Task: estimate the r²SCAN+rVV10 result for the cesium platinum hydride Cs4PtH6 (#229).
Answer: interstitial electron count per f.u. 0.34

Q: What does r²SCAN give for the platinum boride Pt4B (#68)?
A: The electric field gradient Vzz at Pt is -9.73 ×10²¹ V/m² and the platinum electric field gradient (EFG) asymmetry parameter is 0.81.

Task: estimate the r²SCAN result for gold-197 Mössbauer spectra of Cu2AuZn3 intermetallic (#65).
Answer: gold quadrupole splitting Δ 0.97 mm/s, electric field gradient Vzz at Au 9.13 ×10²¹ V/m² and gold electric field gradient (EFG) asymmetry parameter 0.10

Q: What does r²SCAN with spin–orbit coupling give for Nb2Mn3Co (P63/mmc)?
A: The local orbital moment on Mn for spin quantisation along the c axis is 0.005 μB and the μ_orb of Mn (spins ∥ [120]) is 0.006 μB.

Task: estimate the r²SCAN with spin–orbit coupling result for the bismuth indium tin selenide Bi3InSn2Se8 (#12) (remark: The undoped crystal's own electrons and holes change the coefficient by 10 μV/K or more up to 10²⁰ per cm³ at 300 K, up to 10²⁰ at 600 K and up to 10²¹ at 900 K, and the second set's often at heavier doping and lower temperature too. Those values, of which some even have their sign reversed, hang on the gap, and on giving electrons and holes the same relaxation time. r2SCAN usually makes a gap too narrow. HSE06 gives these bands a gap of 0.08 eV).
Answer: undoped Seebeck coefficient along the best-conducting direction at 600 K -69 μV K⁻¹

Task: estimate the r²SCAN with spin–orbit coupling result for the silver manganese gold oxide AgMnAuO4 (#74).
Answer: m_orb(Mn) for M ∥ b -0.009 μB and local orbital moment on Mn for spin quantisation along the c axis -0.009 μB

Task: estimate the r²SCAN result for RuRhPt intermetallic (#107).
Answer: electric field gradient Vzz at Pt 1.96 ×10²¹ V/m² and platinum electric field gradient (EFG) asymmetry parameter 0.00

Task: estimate the r²SCAN+rVV10 with HSE06 band edges result for P on N's site in C18H18Br2N2 (P21/c) (in equilibrium with the phases into which the crystal would decompose) (remark: Its formation energy is below zero at every Fermi level, so either the crystal takes up this defect in bulk, or a competing phase that would limit it isn't listed).
Answer: E_form at the VBM (q = +1) -0.08 eV and E_form at the VBM (q = 0) -0.15 eV

Task: estimate the r²SCAN result for gold-197 Mössbauer spectra of calcium silver gold phosphide Ca2AgAuP2 (#187).
Answer: gold quadrupole splitting Δ 5.30 mm/s, electric field gradient Vzz at Au 50.0 ×10²¹ V/m² and gold electric field gradient (EFG) asymmetry parameter 0.00

Task: estimate the r²SCAN with spin–orbit coupling result for the chromium zirconium titanium sulfide CrZrTi2S6 (#146).
Answer: local orbital moment on Cr for spin quantisation along the c axis -0.016 μB, local orbital moment on Zr for spin quantisation along the c axis -0.006 μB and Cr orbital moment for magnetization along the a axis -0.015 μB

Task: estimate the r²SCAN+rVV10 result for Ba4RhPd intermetallic (#15).
Answer: net magnetic moment μ 0.00 μB/atom

Q: What does r²SCAN give for the bismuth uranium oxide BiU2O2 (#139)?
A: The computed band gap Eg is 0.00 eV.